Relaxed structures from a DFT study of Ce on Zn's site in Zn4SeS3 (P-43m)

They can include metastable forms and reference structures, such as a clean host or a free molecule. Learned potentials proposed many of the starting structures, and made any amorphous part.

A periodic cell (CeS18Se6Zn23, charge +2), relaxed in r2SCAN with forces of up to 0.20 eV/Å left:
48
Lattice="-5.4591 -5.4591 5.4591 -5.4591 5.4591 5.4591 -5.4591 0 -10.9182" pbc="T T T"
Zn -7.001 1.351 -6.81
S -8.012 -2.518 -5.735
Se -5.393 0.055 -5.541
Se -10.835 -5.362 -5.385
S -8.241 2.715 -5.437
Zn -6.737 -1.28 -4.106
Zn -9.541 1.349 -4.085
Ce -9.19 -3.744 -3.753
S -8.219 -0.066 -2.763
S -10.893 2.718 -2.786
S -5.515 -2.736 -2.748
S -2.709 -0.035 -2.713
S -5.428 2.638 -2.732
S -11.176 -2.532 -2.562
Zn -12.267 1.352 -1.544
Zn -4.071 -1.4 -1.391
Zn -6.872 1.352 -1.409
Zn -9.556 -1.292 -1.286
Zn -9.552 3.902 -1.323
S -8.213 -2.759 -0.066
Se -5.478 -0.02 -0.005
S -8.177 2.658 0.035
Se -10.994 0.052 0.053
Zn -9.456 -4.094 1.414
Zn -12.231 -1.567 1.356
Zn -6.901 -1.396 1.37
Zn -9.521 1.39 1.445
Zn -4.105 1.425 1.378
Zn -6.862 4.032 1.413
S -5.507 -2.745 2.68
S -8.206 -0.02 2.731
S -2.738 0.02 2.657
S -5.466 2.729 2.755
S -13.455 -0.274 2.909
Zn -4.155 -1.32 3.894
Zn -9.526 -1.433 4.028
Zn -6.863 -4.059 4.055
Zn -6.871 1.387 4.054
Zn -4.081 4.061 4.07
Zn -12.204 1.361 4.161
S -8.216 -2.754 5.434
Se -5.478 -0.039 5.444
S -8.17 2.747 5.441
Se -10.87 -0.059 5.496
Zn -7.016 -1.323 6.779
Zn -9.521 1.444 6.827
Zn -6.843 4.07 6.835
S -8.259 0.024 8.183

A periodic cell (CeS18Se6Zn23, atomic moments summing to 1.5 μB), relaxed in r2SCAN:
48
Lattice="-5.4591 -5.4591 5.4591 -5.4591 5.4591 5.4591 -5.4591 0 -10.9182" pbc="T T T"
Zn -6.946 1.359 -6.808
S -7.964 -2.497 -5.754
Se -5.427 0.019 -5.482
S -8.228 2.723 -5.448
Zn -9.51 1.391 -4.061
Zn -6.821 -1.375 -4.02
Ce -9.332 -3.938 -3.9
S -2.723 -0.023 -2.754
S -10.892 2.72 -2.77
S -8.18 0.03 -2.733
S -5.4 2.665 -2.725
S -11.208 -2.514 -2.544
Zn -12.25 1.353 -1.49
Zn -6.892 -3.985 -1.417
Zn -9.471 -1.399 -1.395
Zn -4.023 -1.4 -1.392
Zn -6.854 1.408 -1.397
Zn -9.538 3.922 -1.302
Se -10.917 0.011 0.024
Se -5.461 -0.02 -0.014
S -8.187 -2.705 0.055
S -8.175 2.651 0.073
Zn -4.079 1.414 1.342
Zn -9.482 -4.082 1.396
Zn -12.229 -1.521 1.365
Zn -6.873 -1.367 1.423
Zn -6.844 4.05 1.388
Zn -9.527 1.377 1.455
S -5.478 -2.709 2.722
S -2.732 0.045 2.654
S -5.459 2.7 2.705
S -10.876 2.751 2.743
S -8.197 -0.005 2.767
S -13.42 -0.342 2.962
Zn -6.903 -4.04 4.004
Zn -4.084 -1.318 3.95
Zn -4.07 4.025 4.024
Zn -9.557 -1.386 4.061
Zn -6.861 1.405 4.062
S -8.208 -2.718 5.424
Se -5.571 5.372 5.35
Se -10.94 0.023 5.458
Se -5.457 -0.011 5.456
S -8.201 2.703 5.471
Zn -6.978 -1.32 6.813
Zn -9.569 1.414 6.848
Zn -6.884 4.026 6.861
S -8.257 0.042 8.186

A periodic cell (CeS18Se6Zn23, charge -2, atomic moments summing to 1.5 μB), relaxed in r2SCAN with forces of up to 0.24 eV/Å left:
48
Lattice="-5.4591 -5.4591 5.4591 -5.4591 5.4591 5.4591 -5.4591 0 -10.9182" pbc="T T T"
Zn -6.891 -1.432 -9.473
Zn -6.879 1.341 -6.782
S -7.942 -2.537 -5.853
S -8.214 2.747 -5.486
Se -5.53 -0.058 -5.381
Se -10.886 -0.003 -5.438
Zn -4.089 1.337 -4.075
Zn -9.484 1.455 -4.054
Ce -9.348 -4.002 -3.982
Zn -7.226 -1.772 -3.663
S -10.876 2.756 -2.76
S -2.735 -0.007 -2.731
S -8.151 0.225 -2.681
S -11.227 -2.553 -2.602
Zn -9.073 -1.845 -1.792
Zn -7.244 -3.674 -1.7
Zn -12.185 1.308 -1.472
Zn -3.984 -1.399 -1.356
Zn -6.838 1.531 -1.354
Zn -9.551 4.023 -1.267
Se -10.812 -0.081 -0.073
Se -5.465 -0.008 -0.008
S -8.179 2.715 0.11
S -8.163 -2.687 0.275
Zn -12.171 -1.487 1.326
Zn -4.077 1.42 1.337
Zn -9.541 1.333 1.399
Zn -6.829 4.119 1.385
Zn -6.84 -1.336 1.502
S -2.736 0.069 2.658
S -5.462 2.706 2.696
S -10.826 -2.75 2.759
S -5.453 -2.705 2.759
S -8.167 0.039 2.807
S -10.724 2.725 2.785
S -13.404 -0.362 2.919
Zn -6.921 -4.018 3.997
Zn -4.051 -1.327 3.968
Zn -4.057 4.032 3.995
Zn -9.582 -1.304 4.096
Zn -6.842 1.428 4.103
Se -5.637 5.32 5.292
S -8.226 -2.696 5.41
Se -11.025 0.097 5.404
S -8.195 2.694 5.53
Zn -6.977 -1.334 6.816
Zn -9.621 1.375 6.834
S -8.254 0.047 8.166

A periodic cell (CeS18Se6Zn23, charge -4, atomic moments summing to 1.5 μB), relaxed in r2SCAN with forces of up to 0.30 eV/Å left:
48
Lattice="-5.4591 -5.4591 5.4591 -5.4591 5.4591 5.4591 -5.4591 0 -10.9182" pbc="T T T"
Zn -6.696 -1.24 -9.334
Zn -6.173 0.786 -7.404
Zn -9.433 3.969 -6.875
S -8.058 -2.576 -5.814
Se -10.893 0.034 -5.467
S -8.142 2.715 -5.489
Se -5.688 -0.181 -5.088
Zn -9.434 1.485 -4.087
Zn -4.177 1.27 -3.998
Ce -9.374 -4.064 -3.853
Zn -7.155 -1.776 -3.641
S -2.731 -0.023 -2.692
S -10.911 2.63 -2.742
S -5.42 2.715 -2.66
S -11.23 -2.437 -2.597
S -8.228 0.202 -2.626
Zn -7.325 -3.555 -1.765
Zn -9.159 -1.79 -1.722
Zn -9.954 4.533 -1.684
Zn -12.229 1.29 -1.406
Zn -3.94 -1.399 -1.272
Zn -6.945 1.566 -1.32
Se -10.828 -0.055 0.009
Se -5.521 -0.006 -0.018
S -8.242 2.795 0.092
S -8.248 -2.737 0.312
Zn -12.242 -1.483 1.333
Zn -4.144 1.441 1.324
Zn -9.511 1.413 1.407
Zn -6.853 4.085 1.375
Zn -6.902 -1.335 1.491
S -2.845 0.09 2.641
S -5.483 -2.692 2.72
S -5.474 2.725 2.731
S -8.182 0.043 2.829
S -13.302 -0.315 3.028
S -10.652 2.655 2.951
Zn -4.081 -1.327 3.949
Zn -6.93 -3.996 3.988
Zn -9.63 -1.286 4.105
Zn -6.875 1.47 4.13
Se -5.594 5.345 5.207
S -8.244 -2.687 5.411
Se -11.01 0.103 5.471
S -8.108 2.771 5.621
Zn -6.973 -1.292 6.791
Zn -9.567 1.411 6.832
S -8.261 0.046 8.184

A periodic cell (CeS18Se6Zn23, charge -3, atomic moments summing to 1 μB), relaxed in r2SCAN with forces of up to 0.14 eV/Å left:
48
Lattice="-5.4591 -5.4591 5.4591 -5.4591 5.4591 5.4591 -5.4591 0 -10.9182" pbc="T T T"
Zn -6.797 -1.339 -9.414
Zn -6.198 0.726 -7.401
Zn -9.455 3.979 -6.879
S -8.053 -2.587 -5.734
S -8.162 2.759 -5.469
Se -10.898 0.033 -5.448
Se -5.69 -0.142 -5.092
Zn -9.46 1.513 -4.093
Zn -4.183 1.304 -3.998
Ce -9.433 -4.153 -3.906
Zn -7.158 -1.692 -3.632
S -2.742 0.006 -2.706
S -10.946 2.646 -2.75
S -11.183 -2.47 -2.553
S -8.22 0.246 -2.634
Zn -7.26 -3.537 -1.775
Zn -9.149 -1.691 -1.714
Zn -9.948 4.479 -1.642
Zn -12.22 1.298 -1.387
Zn -3.965 -1.388 -1.313
Zn -6.906 1.577 -1.302
Se -10.826 -0.054 0.011
Se -5.506 -0.005 -0.021
S -8.239 2.806 0.075
S -8.251 -2.742 0.245
Zn -4.117 1.423 1.345
Zn -12.232 -1.47 1.356
Zn -9.475 1.392 1.38
Zn -6.856 4.096 1.375
Zn -6.879 -1.365 1.456
S -5.478 -2.701 2.744
S -2.835 0.036 2.655
S -5.469 2.719 2.71
S -10.856 -2.718 2.815
S -8.164 0.02 2.797
S -10.674 2.687 2.856
S -13.306 -0.292 3.053
Zn -6.952 -3.984 4.001
Zn -4.09 -1.335 4.001
Zn -9.593 -1.276 4.13
Zn -6.863 1.445 4.096
Se -5.641 5.324 5.209
S -8.218 -2.676 5.459
Se -10.995 0.111 5.474
S -8.16 2.723 5.553
Zn -6.934 -1.288 6.844
Zn -9.572 1.392 6.855
S -8.249 0.047 8.206

A periodic cell (CeS18Se6Zn23, charge -1, atomic moments summing to 1 μB), relaxed in r2SCAN with forces of up to 0.13 eV/Å left:
48
Lattice="-5.4591 -5.4591 5.4591 -5.4591 5.4591 5.4591 -5.4591 0 -10.9182" pbc="T T T"
Zn -6.932 1.36 -6.811
S -7.912 -2.516 -5.708
Se -5.391 0.048 -5.49
S -8.219 2.732 -5.465
Se -10.912 0.004 -5.432
Ce -9.411 -4.015 -4.007
Zn -6.794 -1.354 -3.976
Zn -9.5 1.429 -4.049
S -2.739 -0.049 -2.714
S -8.136 0.111 -2.742
S -10.896 2.723 -2.743
S -5.402 2.686 -2.678
S -11.238 -2.56 -2.619
Zn -7.328 -3.598 -1.756
Zn -9.085 -1.84 -1.75
Zn -4.024 -1.428 -1.354
Zn -12.178 1.297 -1.427
Zn -6.849 1.444 -1.354
Zn -9.5 3.95 -1.317
Se -10.793 -0.115 -0.084
Se -5.466 -0.031 0.015
S -8.178 2.672 0.092
S -8.132 -2.665 0.313
Zn -12.16 -1.501 1.325
Zn -4.08 1.412 1.343
Zn -9.554 1.32 1.4
Zn -6.821 4.099 1.363
Zn -9.48 -4.074 1.46
Zn -6.825 -1.324 1.566
S -2.747 0.036 2.675
S -5.466 2.698 2.696
S -10.816 2.752 2.722
S -5.438 -2.723 2.821
S -8.197 0.048 2.825
S -13.432 -0.344 2.873
Zn -6.945 -4.039 4.028
Zn -4.045 -1.325 4.021
Zn -4.06 4.008 4.001
Zn -9.616 -1.307 4.116
Zn -6.859 1.439 4.101
Se -5.657 5.276 5.313
S -8.241 -2.692 5.428
Se -11.061 0.111 5.387
S -8.231 2.674 5.529
Zn -7.01 -1.308 6.826
Zn -9.654 1.354 6.841
Zn -6.919 3.986 6.91
S -8.266 0.064 8.21

A periodic cell (CeS18Se6Zn23, charge +1, atomic moments summing to 0.9 μB), relaxed in r2SCAN:
48
Lattice="-5.4591 -5.4591 5.4591 -5.4591 5.4591 5.4591 -5.4591 0 -10.9182" pbc="T T T"
Zn -6.96 1.377 -6.813
S -7.991 -2.488 -5.725
Se -5.404 0.047 -5.513
S -8.227 2.727 -5.435
Zn -6.771 -1.304 -4.074
Zn -9.521 1.37 -4.067
Ce -9.355 -3.947 -3.935
S -10.885 2.733 -2.778
S -5.494 -2.728 -2.729
S -8.196 -0.022 -2.736
S -2.733 -0.031 -2.746
S -5.412 2.656 -2.72
S -11.153 -2.513 -2.546
Zn -12.251 1.386 -1.5
Zn -4.065 -1.401 -1.401
Zn -6.856 1.375 -1.396
Zn -6.77 -4.074 -1.302
Zn -9.532 -1.312 -1.314
Zn -9.528 3.926 -1.307
S -8.192 -2.728 -0.027
Se -5.463 -0.017 -0.01
Se -10.964 0.045 0.054
S -8.176 2.651 0.055
Zn -9.47 -4.071 1.393
Zn -12.231 -1.53 1.386
Zn -6.88 -1.382 1.384
Zn -4.082 1.42 1.351
Zn -6.861 4.031 1.409
Zn -9.522 1.388 1.459
S -5.493 -2.717 2.709
S -8.197 -0.017 2.739
S -2.73 0.044 2.657
S -5.464 2.698 2.721
S -13.427 -0.273 2.957
Zn -4.11 -1.306 3.93
Zn -6.911 -4.04 4.007
Zn -9.526 -1.408 4.043
Zn -4.057 4.016 4.013
Zn -6.871 1.39 4.053
S -8.199 -2.726 5.436
Se -5.467 -0.011 5.449
S -8.208 2.712 5.443
Se -5.545 5.384 5.366
Se -10.879 -0.04 5.509
Zn -6.972 -1.318 6.813
Zn -9.54 1.432 6.864
Zn -6.903 4.019 6.854
S -8.236 0.041 8.198

A periodic cell (CeS18Se6Zn23, charge -1, atomic moments summing to 1 μB), relaxed in r2SCAN with forces of up to 0.26 eV/Å left:
48
Lattice="-5.4591 -5.4591 5.4591 -5.4591 5.4591 5.4591 -5.4591 0 -10.9182" pbc="T T T"
Zn -6.928 1.362 -6.835
S -7.93 -2.483 -5.764
Se -5.453 0.007 -5.481
S -8.242 2.721 -5.485
Ce -9.27 -4.144 -4.055
Zn -9.525 1.408 -4.068
Zn -4.068 1.351 -4.033
Zn -6.861 -1.393 -3.947
S -10.921 2.72 -2.765
S -11.184 -2.651 -2.697
S -2.774 -0.057 -2.731
S -8.179 0.108 -2.731
S -5.424 2.651 -2.692
Zn -8.965 -1.999 -1.93
Zn -7.196 -3.764 -1.614
Zn -4.055 -1.434 -1.369
Zn -12.218 1.298 -1.447
Zn -6.881 1.433 -1.358
Zn -9.56 3.913 -1.283
Se -10.871 -0.114 -0.081
Se -5.496 -0.043 0.004
S -8.204 2.649 0.103
S -8.205 -2.675 0.264
Zn -12.186 -1.534 1.322
Zn -4.11 1.406 1.33
Zn -1.504 -1.471 1.449
Zn -9.588 1.285 1.386
Zn -6.863 4.087 1.364
Zn -6.878 -1.346 1.523
S -2.784 0.038 2.672
S -10.832 2.723 2.717
S -5.503 2.69 2.687
S -5.483 -2.728 2.788
S -8.225 0.024 2.811
S -13.409 -0.435 2.959
Zn -6.992 -4.036 3.999
Zn -4.105 -1.321 4
Zn -4.112 4 4.005
Zn -9.638 -1.337 4.082
Zn -6.9 1.427 4.088
Se -5.722 5.277 5.298
S -8.273 -2.697 5.415
Se -11.057 0.092 5.399
Se -5.494 -0.001 5.468
S -8.26 2.673 5.513
Zn -6.999 -1.353 6.828
Zn -9.652 1.353 6.849
S -8.283 0.022 8.195

A periodic cell (CeS18Se6Zn23, charge -2, atomic moments summing to 1.5 μB), relaxed in r2SCAN with forces of up to 0.22 eV/Å left:
48
Lattice="-5.4591 -5.4591 5.4591 -5.4591 5.4591 5.4591 -5.4591 0 -10.9182" pbc="T T T"
Zn -6.87 1.342 -6.766
S -8.023 -2.639 -5.725
Se -10.863 0.017 -5.456
S -8.207 2.74 -5.472
Se -5.528 -0.07 -5.393
Zn -4.106 1.326 -4.074
Zn -9.503 1.475 -4.044
Zn -12.334 4.031 -4.036
Ce -9.529 -3.977 -3.832
Zn -7.352 -1.818 -3.584
S -2.731 -0.01 -2.737
S -8.146 0.25 -2.688
S -10.902 2.756 -2.736
S -11.269 -2.442 -2.501
Zn -7.323 -3.645 -1.701
Zn -9.137 -1.72 -1.678
Zn -4.005 -1.397 -1.374
Zn -12.205 1.316 -1.438
Zn -6.832 1.541 -1.352
Zn -9.536 4.023 -1.28
Se -10.789 -0.07 -0.066
Se -5.466 -0.002 -0.008
S -8.183 2.723 0.111
S -8.173 -2.672 0.297
Zn -12.179 -1.461 1.324
Zn -4.065 1.406 1.343
Zn -9.55 1.355 1.422
Zn -6.813 4.123 1.375
Zn -6.839 -1.32 1.526
S -2.717 0.056 2.678
S -5.437 2.717 2.69
S -10.832 -2.741 2.753
S -5.431 -2.696 2.751
S -8.176 0.054 2.816
S -10.773 2.743 2.771
S -13.427 -0.333 2.892
Zn -6.913 -4.012 3.979
Zn -4.007 -1.352 3.999
Zn -9.586 -1.305 4.099
Zn -6.821 1.443 4.084
Se -5.625 5.293 5.239
S -8.219 -2.701 5.414
Se -11.036 0.111 5.385
S -8.184 2.71 5.502
Zn -6.96 -1.311 6.786
Zn -9.615 1.385 6.806
S -8.236 0.065 8.14
Zn -9.459 -1.431 9.431

A periodic cell (CeS18Se6Zn23, charge -2, atomic moments summing to 1.5 μB), relaxed in r2SCAN with forces of up to 0.18 eV/Å left:
48
Lattice="-5.4591 -5.4591 5.4591 -5.4591 5.4591 5.4591 -5.4591 0 -10.9182" pbc="T T T"
Zn -6.908 1.351 -6.816
S -7.796 -2.354 -5.816
S -8.214 2.727 -5.473
Se -10.946 0.027 -5.407
Se -5.409 0.042 -5.436
Ce -9.269 -3.908 -4.232
Zn -9.497 1.447 -4.046
Zn -6.826 -1.42 -3.885
Zn -12.392 3.962 -3.929
S -11.23 -2.624 -2.675
S -2.732 -0.027 -2.698
S -8.131 0.154 -2.729
S -10.913 2.669 -2.705
Zn -7.326 -3.58 -1.892
Zn -9.087 -1.861 -1.824
Zn -6.841 1.479 -1.355
Zn -3.995 -1.415 -1.332
Zn -12.236 1.238 -1.329
Zn -9.542 3.98 -1.323
Se -10.744 -0.169 -0.089
Se -5.474 -0.025 0.015
S -8.179 2.697 0.084
S -8.109 -2.709 0.26
Zn -12.192 -1.47 1.331
Zn -9.474 -4.063 1.446
Zn -9.521 1.294 1.373
Zn -4.092 1.419 1.358
Zn -6.835 4.111 1.38
Zn -6.832 -1.366 1.539
S -2.785 0.043 2.69
S -10.721 2.735 2.738
S -5.477 2.713 2.714
S -10.855 -2.755 2.768
S -5.454 -2.739 2.826
S -13.498 -0.326 2.842
S -8.175 0.025 2.819
Zn -6.924 -4.058 4.077
Zn -9.615 -1.306 4.112
Zn -4.102 -1.32 4.059
Zn -6.875 1.447 4.109
Zn -4.08 4.034 4.052
S -8.257 -2.7 5.423
Se -11.068 0.101 5.385
Se -5.68 5.258 5.389
S -8.24 2.672 5.562
Zn -7.015 -1.341 6.843
Zn -9.666 1.338 6.848
S -8.284 0.039 8.209

A periodic cell (CeS18Se6Zn23, charge -1, atomic moments summing to 1 μB), relaxed in r2SCAN with forces of up to 0.21 eV/Å left:
48
Lattice="-5.4591 -5.4591 5.4591 -5.4591 5.4591 5.4591 -5.4591 0 -10.9182" pbc="T T T"
Zn -6.913 1.347 -6.766
S -7.93 -2.527 -5.749
S -8.214 2.759 -5.462
Se -10.904 0 -5.439
Se -5.479 -0.026 -5.412
Zn -9.506 1.452 -4.064
Ce -9.411 -4.035 -4.028
Zn -4.068 1.353 -4.032
Zn -6.967 -1.514 -3.828
S -2.738 -0.024 -2.721
S -8.154 0.177 -2.716
S -10.89 2.746 -2.747
S -11.217 -2.568 -2.588
Zn -9.069 -1.805 -1.774
Zn -7.259 -3.609 -1.748
Zn -12.175 1.301 -1.454
Zn -4.006 -1.406 -1.356
Zn -6.831 1.482 -1.352
Zn -9.533 3.972 -1.27
Se -10.804 -0.094 -0.081
Se -5.465 -0.024 0.004
S -8.168 2.689 0.097
S -8.162 -2.694 0.264
Zn -12.16 -1.482 1.342
Zn -4.079 1.41 1.343
Zn -9.519 1.308 1.393
Zn -6.823 4.116 1.37
Zn -6.83 -1.348 1.518
S -2.733 0.052 2.678
S -10.755 2.732 2.736
S -5.468 2.703 2.685
S -10.843 -2.757 2.775
S -5.444 -2.716 2.792
S -8.164 0.03 2.811
S -13.431 -0.335 2.92
Zn -6.947 -4.013 4.009
Zn -4.055 -1.315 3.992
Zn -4.063 4.007 3.991
Zn -9.589 -1.3 4.108
Zn -6.85 1.437 4.093
Se -5.684 5.27 5.278
S -8.234 -2.69 5.433
Se -11.036 0.107 5.394
S -8.224 2.678 5.517
Zn -6.981 -1.323 6.825
Zn -9.637 1.36 6.839
Zn -6.927 3.991 6.906
S -8.256 0.046 8.193

A periodic cell (CeS18Se6Zn23, charge -1, atomic moments summing to 1 μB), relaxed in r2SCAN with forces of up to 0.23 eV/Å left:
48
Lattice="-5.4591 -5.4591 5.4591 -5.4591 5.4591 5.4591 -5.4591 0 -10.9182" pbc="T T T"
Zn -6.899 1.349 -6.753
S -7.958 -2.539 -5.776
S -8.211 2.773 -5.462
Se -5.548 -0.056 -5.364
Se -10.894 0.007 -5.442
Zn -4.099 1.341 -4.074
Zn -9.508 1.47 -4.061
Ce -9.391 -4.07 -4.033
Zn -7.159 -1.699 -3.674
S -2.739 0.002 -2.739
S -8.162 0.221 -2.701
S -10.889 2.768 -2.745
S -11.179 -2.583 -2.588
Zn -9.051 -1.795 -1.801
Zn -7.15 -3.698 -1.672
Zn -12.175 1.314 -1.465
Zn -3.987 -1.393 -1.369
Zn -6.823 1.504 -1.358
Zn -9.572 4.002 -1.23
Se -10.819 -0.077 -0.071
Se -5.455 -0.015 -0.011
S -8.168 2.703 0.095
S -8.183 -2.703 0.209
Zn -4.078 1.42 1.342
Zn -12.168 -1.463 1.352
Zn -9.511 1.311 1.386
Zn -6.832 4.124 1.377
Zn -1.465 -1.451 1.451
Zn -6.842 -1.351 1.472
S -2.734 0.068 2.675
S -10.727 2.724 2.746
S -5.468 2.712 2.684
S -10.833 -2.744 2.76
S -5.453 -2.706 2.762
S -8.159 0.014 2.795
S -13.443 -0.328 2.949
Zn -6.944 -4.002 3.995
Zn -4.063 -1.309 3.972
Zn -4.056 4.012 3.982
Zn -9.572 -1.311 4.103
Zn -6.846 1.425 4.08
Se -5.691 5.272 5.255
S -8.213 -2.684 5.441
Se -11.011 0.104 5.404
S -8.201 2.69 5.505
Zn -6.951 -1.318 6.838
Zn -9.61 1.38 6.835
S -8.247 0.048 8.184

A periodic cell (CeS36Se12Zn47, charge +2), relaxed in r2SCAN with forces of up to 0.16 eV/Å left:
96
Lattice="5.4591 10.9182 5.4591 5.4591 5.4591 -10.9182 -5.4591 10.9182 -5.4591" pbc="T T T"
Zn 1.358 14.833 -12.223
Se 0.002 16.386 -10.963
S 2.705 19.082 -10.981
S 2.771 13.601 -10.884
Zn 3.908 9.618 -9.578
Zn 1.374 12.314 -9.554
Zn -1.413 14.984 -9.57
Zn 4.077 14.963 -9.488
Zn 1.388 17.766 -9.523
Zn 4.05 20.434 -9.541
S 0.024 13.688 -8.257
S 2.669 10.963 -8.175
S 5.482 13.645 -8.172
S 2.731 16.384 -8.213
S 5.441 19.105 -8.214
S 2.721 21.83 -8.219
S 5.455 24.551 -8.207
S 5.197 8.387 -8.012
Zn -1.306 12.277 -7.011
Zn 1.361 9.52 -6.88
Zn 4.039 12.341 -6.874
Zn 1.405 14.985 -6.885
Zn 6.872 15.006 -6.853
Zn 4.045 17.782 -6.877
Zn 1.389 20.44 -6.881
Zn 6.834 20.437 -6.889
Zn 4.038 23.226 -6.884
Zn 3.914 6.817 -6.778
Zn 6.831 9.643 -6.754
S -2.543 13.848 -5.73
Se -0.039 10.919 -5.467
S 2.706 13.658 -5.471
S 8.217 13.686 -5.459
Se 5.437 16.379 -5.477
Se 0.06 16.457 -5.499
S 2.728 19.127 -5.485
S 8.158 19.11 -5.476
Se 5.445 21.839 -5.487
S 2.673 8.228 -5.442
Se -5.359 11.031 -5.367
Se 5.428 10.996 -5.408
Zn 1.375 6.855 -4.095
Zn -1.306 9.369 -4.11
Zn 4.042 9.524 -4.062
Zn 1.401 12.303 -4.092
Zn 4.043 14.979 -4.076
Zn -1.284 15.101 -4.096
Zn 6.816 17.781 -4.081
Zn 4.054 20.437 -4.09
Zn 6.886 12.372 -4.038
Zn 9.534 15.008 -4.047
Zn 1.431 17.833 -4.043
Ce -3.734 12.653 -3.742
S 2.752 5.506 -2.798
S 5.458 8.199 -2.761
S -0.053 13.619 -2.765
S 8.16 16.385 -2.753
S 2.716 21.845 -2.765
S 0.039 8.14 -2.699
S 2.71 10.925 -2.741
S 5.443 13.665 -2.74
S -2.738 16.353 -2.748
S 2.706 16.37 -2.746
S 0.007 19.145 -2.71
S 5.434 19.112 -2.745
S -2.546 10.658 -2.553
Zn 1.35 4.166 -1.552
Zn -1.4 6.822 -1.405
Zn 4.054 6.883 -1.428
Zn 1.434 9.502 -1.401
Zn 4.047 12.323 -1.425
Zn 1.385 14.974 -1.418
Zn 6.84 14.973 -1.416
Zn -1.389 17.806 -1.397
Zn 4.039 17.767 -1.429
Zn 1.417 20.469 -1.393
Zn -1.278 12.273 -1.285
Se 0.011 5.438 0.008
S 2.752 8.188 0.012
Se 5.446 10.922 -0.029
S 2.714 13.649 -0.028
S 8.181 13.652 -0.03
Se -0.016 16.368 -0.024
Se 5.444 16.381 -0.028
S 2.713 19.09 -0.014
Se 0.077 10.879 0.066
Zn 1.4 6.88 1.391
Zn 4.071 9.546 1.405
Zn 1.441 12.34 1.429
Zn 6.843 12.322 1.354
Zn 4.044 14.982 1.359
Zn 1.393 17.744 1.39
S 5.452 13.657 2.693
S 2.728 16.365 2.717
S 2.77 10.941 2.762
Zn 4.078 12.361 4.068

A periodic cell (CeS36Se12Zn47, atomic moments summing to 1.5 μB), relaxed in r2SCAN:
96
Lattice="5.4591 10.9182 5.4591 5.4591 5.4591 -10.9182 -5.4591 10.9182 -5.4591" pbc="T T T"
Ce 1.581 17.931 -14.793
Zn 1.375 14.852 -12.231
S 2.755 13.576 -10.88
Se 0.012 16.391 -10.944
S 2.73 19.119 -10.865
Zn -1.399 14.983 -9.555
Zn 3.943 9.594 -9.539
Zn 1.39 12.29 -9.533
Zn 4.063 14.978 -9.537
Zn 1.402 17.779 -9.497
Zn 4.062 20.464 -9.5
S 0.039 13.669 -8.261
S 2.674 10.955 -8.161
S 5.453 13.647 -8.198
S 2.732 16.368 -8.202
S 5.46 19.109 -8.202
S 2.709 21.849 -8.191
S 5.441 24.551 -8.19
S 5.158 8.402 -7.974
Zn -1.317 12.299 -6.977
Zn 1.369 9.523 -6.857
Zn 4.065 12.322 -6.857
Zn 1.393 14.977 -6.876
Zn 6.849 14.974 -6.873
Zn 4.052 17.778 -6.889
Zn 1.383 20.438 -6.876
Zn 6.844 20.433 -6.88
Zn 4.029 23.232 -6.868
Zn 3.94 6.839 -6.781
Zn 6.904 9.531 -6.835
S -2.509 13.863 -5.755
S 8.158 13.64 -5.457
S 2.722 13.651 -5.475
Se 0.025 16.407 -5.477
Se 5.446 16.377 -5.479
S 2.733 19.117 -5.493
S 8.168 19.108 -5.476
Se 5.448 21.834 -5.48
S 2.661 8.208 -5.421
Se -0.023 10.931 -5.449
Se 5.458 10.932 -5.446
Zn 1.384 6.832 -4.073
Zn -1.312 9.395 -4.085
Zn 4.048 9.52 -4.071
Zn 1.421 12.322 -4.059
Zn 9.481 14.949 -4.054
Zn 4.043 14.978 -4.077
Zn 1.419 17.793 -4.09
Zn 6.836 17.773 -4.077
Zn 4.051 20.431 -4.088
Zn 6.829 12.329 -4.046
Zn -1.356 15.01 -4.039
S 2.754 5.494 -2.789
S 2.728 16.391 -2.752
S 0.005 19.1 -2.762
S 2.728 21.833 -2.754
S 0.038 8.117 -2.705
S 5.445 8.193 -2.74
S 2.72 10.91 -2.731
S 0.05 13.667 -2.736
S 5.428 13.655 -2.731
S 8.164 16.373 -2.737
S 5.452 19.116 -2.745
S -2.51 10.594 -2.51
Zn 1.381 4.131 -1.513
Zn -1.393 6.818 -1.394
Zn 4.054 6.867 -1.408
Zn 1.384 9.519 -1.401
Zn 4.033 12.318 -1.409
Zn -1.401 12.385 -1.406
Zn 1.418 15.006 -1.399
Zn 6.832 14.97 -1.412
Zn -1.396 17.813 -1.399
Zn 4.052 17.773 -1.431
Zn 1.409 20.409 -1.439
Se 0.016 5.429 0.015
S 2.722 8.188 -0.009
Se -0.001 10.933 -0.004
Se 5.444 10.92 -0.012
S 2.718 13.65 -0.003
S 8.175 13.656 -0.011
Se -0.003 16.392 -0.004
Se 5.439 16.374 -0.015
S 2.731 19.092 -0.02
Zn 1.41 6.868 1.408
Zn 4.048 9.515 1.387
Zn 1.39 12.315 1.387
Zn 6.849 12.316 1.381
Zn 4.041 14.973 1.382
Zn 1.401 17.776 1.399
S 2.743 5.488 2.731
S 2.711 10.915 2.709
S 5.445 13.648 2.709
S 2.726 16.372 2.724
Zn 4.026 12.325 4.024
Se 5.374 10.831 5.371
